otherwise clean Si0.5Ge0.5(001) in its 2×1 reconstruction, reaction H* + H* → H2(g) (recombinative desorption) at neighbouring atoms of two dimers in one row (Si-H and Si-H), 2.46 nm² cell; r2SCAN+rVV10 (remark: one random arrangement of the alloy); transition-state interatomic distance of the H–H bond made in the reaction: 0.88 Å; R(Si-H) in the transition-state geometry, shorter of the two bonds broken: 1.95 Å; TS bond length of the longer of the two Si–H bonds that are cleaved: 2.05 Å; lower bound on the TS imaginary frequency: 264 1/cm
otherwise H-passivated Si(001)-(2 × 1) surface, reaction SnH2* → Sn* + H2(g) (elimination from an adsorbed fragment; the group's H leaves with one of its own H atoms) bridging neighbouring atoms of two dimers in one row (Si and Si), 2.36 nm² cell; r2SCAN+rVV10; H-H distance at the transition state (a bond that the reaction forms): 1.37 Å; Sn-H distance at the transition state (a bond that the reaction breaks, shorter of two): 1.78 Å; Sn-H distance at the transition state (a bond that the reaction breaks, longer of two): 1.92 Å; TS imaginary frequency (lower bound): 1240 1/cm